{"compound": "Ru(0001)-(2×2) with 0.25 ML of O in hcp sites", "system": "surface Ru atom (bonded to O and 9 Ru, and to N of the adsorbate; 1.1 Å below the adsorbate-free surface's top heavy atom; one of 2 alike) beside intact adsorbed benzotriazole, θ = 0.99 nm⁻²", "method": "r²SCAN on r²SCAN+rVV10 geometries", "Bader charge of Ru (ground state) [e]": 0.33, "Bader charge of Ru (with the core hole, counting its charge) [e]": 0.01}
{"compound": "β-trisilicon tetranitride", "system": "Ti–vacancy complex (Ti_Si–V_N), charge 0, spin 1/2, on the N site with 3 Si at a mean 1.73 Å, about Cs symmetry, nucleus: Si with 3 N at 1.75 Å, 2.77 Å from the atom with the most spin", "method": "DD-PBE0 on HSE06 geometries", "remark": "the isotropic part lacks core polarization", "isotropic ²⁹Si hyperfine coupling a [MHz]": -130, "axial ²⁹Si hyperfine coupling b (A∥ = a + 2b) [MHz]": -10.5}
{"compound": "wurtzite GaN", "space_group": "P63mc", "system": "Cu on Ga's site, charge -1, spin 1/2, about Cs symmetry, nucleus: Ga with 4 N at 1.92 to 1.97 Å, 3.14 Å from the atom with the most spin, mean of 2 alike", "method": "r²SCAN on HSE06 geometries", "quadrupole coupling eQVzz/h of ⁶⁹Ga [MHz]": -8.88, "net spin on the atom (in its Voronoi cell) [electrons]": 0.001}
{"compound": "the gas-phase dissociation Ta(NtBu)(NMe2) → Ta(NMe2) + NtBu", "method": "ωB97M-V//ωB97X-D3(BJ)", "remark": "not checked against measurements", "bond dissociation energy at 0 K [eV]": 5.77}
{"compound": "electron-attachment-induced fragmentation of vapor-phase AsCl2Br into AsCl2⁻ and neutral Br", "method": "B2GP-PLYP-D3(BJ)//ωB97X-D3(BJ)", "remark": "not checked against measurements; a ground state's spin is unsure", "thermochemical threshold energy at 0 K [eV]": 0.86}
{"compound": "clean Cu(111) surface", "system": "HfCl4 adsorbed on a full inhibitor layer of acetylacetone (enol) (bound by Hacac → C5H7O2* + ½ H2; 2.7 per nm²), surface cell area 1.48 nm²", "method": "transition-state theory on r²SCAN+rVV10", "remark": "not checked against measurements; the inhibitors move aside, over an unknown barrier; with estimated vibrations", "Arrhenius activation energy of molecular desorption (250 °C) [eV]": 2.09, "log10 of the prefactor of molecular desorption in s⁻¹ (250 °C)": 16.8, "log10 of the rate constant of molecular desorption in s⁻¹ (150 °C)": -8.1, "log10 of the rate constant of molecular desorption in s⁻¹ (250 °C)": -3.3, "log10 of the rate constant of molecular desorption in s⁻¹ (350 °C)": -0.1}
{"compound": "Si-Si bond oxidation by peracetic acid in water (Si cluster model Si(SiH3)2(OH)-SiH3)", "system": "with 3 extra water molecules treated explicitly, 1 mol L⁻¹ etchant, oxidation via a multistep mechanism", "method": "PBE0-D3(BJ)/SMD//B3LYP-D4", "remark": "this method missed its lab check", "Gibbs energy barrier at 25 °C (largest rise from the reactants or any minimum reached first) [kJ/mol]": 85.9, "log10 of the Eyring rate per bond in s⁻¹ (25 °C, 1 mol/L of etchant)": -2.2}
{"compound": "Ga2O3 with an amorphous structure", "system": "O atom (neighbours Ga at 1.85 Å (which has 4 O), Ga at 1.85 Å (4 O), Ga at 2.02 Å (5 O)), no defects, quench #2, broadening = 1 eV, energy calibrated to expt. ZnO peak", "method": "r²SCAN with half a core hole", "remark": "not checked against measurements; a learned potential made the glass", "peak cross-section of the O K-edge absorption (1st of 2 peaks) [Mb]": 1.41, "peak cross-section of the O K-edge absorption (2nd of 2 peaks) [Mb]": 0.82}
{"compound": "perovskite compound SrTiO3", "system": "(110) film clamped to the lattice of SrIrO3, space group Cc, pseudocubic axes a ≤ b", "method": "DFT-LDA", "remark": "not checked against measurements; the cell is polar, so this may be a frozen ferroelectric's response; omits the quantum motion that keeps real SrTiO3 non-polar", "ionic polarization from formal charges [μC/cm²]": 9.4}
{"compound": "cubic yttrium sesquioxide", "space_group": "Ia-3", "system": "N–H complex (N_O–H_i), charge 0, atom: N with 1 H at 1.03 Å, 4 Y at 2.31 to 2.39 Å and 1 O at 2.96 Å, part of the defect", "method": "HSE06 ΔSCF on r²SCAN geometries", "remark": "such values missed their lab check", "core-level N 1s binding-energy shift (relative to N on O's site at charge -1) [eV]": 2.16}
{"compound": "TaCl5* + AlCl3* → AlCl4* + TaCl4* on Al3Ta(110) (Al termination)", "method": "r²SCAN+rVV10//rev-vdW-DF2", "remark": "this method puts whole depositions too far uphill; the program warned about an electronic state", "reaction energy (each species adsorbed separately) [eV]": -0.69}
{"compound": "polar Pca2₁ phase of ZrO2 with 6.25 cat.% Gd and compensating vacancies on 1.56% of O sites", "system": "(001) film, -1% biaxial strain, Zr30Gd2O63 SQS cell, single domain, axis 1 = long axis, axis 3 ∥ P (fluorite reference)", "method": "r²SCAN", "remark": "not checked against measurements", "piezoelectric constant e31 [C/m²]": -0.30, "piezoelectric constant e32 [C/m²]": -1.61, "piezoelectric constant e15 [C/m²]": 0.03, "piezoelectric constant e24 [C/m²]": 0.95}